First-principles data

Q: What does HSE06 give for Ba on Hf's site next to Ti on Hf's site in monoclinic HfO2 [P21/c] (charge -3, spin 1/2, about C1 symmetry, nucleus: Hf with 7 O at 2.01 to 2.26 Å, 3.84 Å from the atom with the most spin) (remark: hardly checked against measurements for such a metal; the isotropic part lacks core polarization)?
A: The smallest-magnitude principal value of the ¹⁷⁷Hf hyperfine tensor is 9.61 MHz, the ¹⁷⁷Hf A-tensor eigenvalue of intermediate magnitude is 9.64 MHz and the hafnium-177 hyperfine interaction tensor eigenvalue farthest from zero is 10.9 MHz.

Q: What does HSE06 give for gold substituting for hafnium (Au_Hf) in ordered Hf₀.₅Zr₀.₅O₂ [Pc] (polar orthorhombic phase, Hf and Zr in alternate (001) planes, charge 0, spin 1/2, about C1 symmetry, nucleus: Hf with 7 O at 2.05 to 2.25 Å, 4.56 Å from the atom with the most spin) (remark: hardly checked against measurements for such a metal; the isotropic part lacks core polarization)?
A: The smallest-magnitude principal value of the ¹⁷⁷Hf hyperfine tensor is -1.35 MHz, the ¹⁷⁷Hf A-tensor eigenvalue of intermediate magnitude is -2.52 MHz and the hafnium-177 hyperfine interaction tensor eigenvalue farthest from zero is -2.59 MHz.